DFT results

r2SCAN gives Ir2P (Fm-3m) a T$_c$ (μ* = 0.10) of 0.00 K and a T$_c$ (μ* = 0.16) of 0.00 K.

r2SCAN gives BaIrGe3 (I4mm) a T$_c$ (μ* = 0.10) of 0.56 K and a T$_c$ (μ* = 0.16) of 0.00 K.

r2SCAN gives PdAg$_2$ (C2/m) a T$_c$ (μ* = 0.10) of 0.00 K and a T$_c$ (μ* = 0.16) of 0.00 K.

PBEsol+SOC predicts that HfGe (Fm$\bar{3}$m) has a T$_c$ (μ* = 0.10) of 0.00 K and a T$_c$ (μ* = 0.16) of 0.00 K.

r2SCAN gives MgIn (P4/mmm) a T$_c$ (μ* = 0.10) of 1.2 K and a T$_c$ (μ* = 0.16) of 0.33 K.

r2SCAN gives La$_2$Ru$_2$Ga$_2$C (C2/m) a T$_c$ (μ* = 0.10) of 1.0 K and a T$_c$ (μ* = 0.16) of 0.25 K.

r2SCAN predicts that Hf$_6$CoBi$_2$ (P$\bar{6}$2m) has a T$_c$ (μ* = 0.10) of 1.8 K and a T$_c$ (μ* = 0.16) of 0.67 K.

r2SCAN gives Ca$_3$AuIn$_3$Ge$_2$ (P$\bar{6}$2m) a T$_c$ (μ* = 0.10) of 0.00 K and a T$_c$ (μ* = 0.16) of 0.00 K.